Calculations on CoHfOsZr (space group F-43m, #216) with MACE-MPA-0 (machine-learned potential) yield a vL (polycrystal) of 4.636 km/s, a transverse elastic wave velocity in the polycrystal of 2.336 km/s and a Debye temperature from elastic constants of 303.4 K. With r2SCAN, we obtain for Ga6O12SSr4 (space group I-43m, #217) (in the unit cell of Sr4Al6O12S) a mean nearest-neighbour distance of 1.952 Å and an average distance from the Ga site to its 4 nearest neighbors of 1.813 Å.